Computed values

With r2SCAN, we obtain for Co interstitial migration in C-type yttrium oxide (path: the lowest for long-range travel, charge +1) (remark: the supercell may bias an open shell's anisotropy; not checked against measurements) a strain derivative of the migration barrier for biaxial strain in the (001) plane (tensile positive), minimum over orientations of -39 meV/%, a rate of change of the diffusion barrier with equibiaxial tensile strain in the (001) plane, highest value over orientations of 1 meV/%, a lower limit over orientations of the slope of hopping barrier versus tensile strain, uniaxial loading along [110] of -59 meV/% and a largest (most positive) strain coefficient of the migration energy among orientations, under uniaxial tension along [110] of 52 meV/%.